According to PBEsol on HSE06 geometries, Os on Hf's site in monoclinic HfO2 (P21/c) (charge -3, spin 1/2, about C1 symmetry) (remark: this charge is never the stable one) has a total net spin on hafnium atoms of -0.02 electrons, a total net spin on oxygen atoms of 0.20 electrons and a total net spin on osmium atoms of 0.82 electrons.
According to r²SCAN on HSE06 geometries, N on O's site next to Y on Zr's site in HfZrO4 (Pc) (polar orthorhombic phase, Hf and Zr in alternate (001) planes, charge +3, spin 1/2, on the O site with 1 Hf and 2 Zr at a mean 2.11 Å, about C1 symmetry) has a total net spin on hafnium atoms of 0.01 electrons, a total net spin on nitrogen atoms of 0.53 electrons, a total net spin on oxygen atoms of 0.43 electrons, a total net spin on yttrium atoms of 0.02 electrons and a total net spin on zirconium atoms of 0.01 electrons.
According to DD-PBE0 on HSE06 geometries, the Ti–P complex (Ti_Hf–P_Si) in hafnium silicate (I41/amd) (charge state -1, S = 1, approximately Cs symmetry) has a total net spin on hafnium atoms of 0.02 electrons, a total net spin on oxygen atoms of 0.21 electrons, a total net spin on phosphorus atoms of 0.00 electrons, a total net spin on silicon atoms of 0.01 electrons and a total net spin on titanium atoms of 1.75 electrons.
According to PBEsol on HSE06 geometries, the O–Hf complex (O_i–Hf_Zr) in m-zirconia (charge state -1, total spin 1/2, approximate point group C1) (remark: this charge is never the stable one) has a total net spin on hafnium atoms of 0.00 electrons, a total net spin on oxygen atoms of 1.03 electrons and a total net spin on zirconium atoms of -0.02 electrons.